DFT results

With DFT-HSE06, we obtain for BaCoF6 (barium cobalt fluoride) (space group R-3m) a computed band gap of 2.8 eV.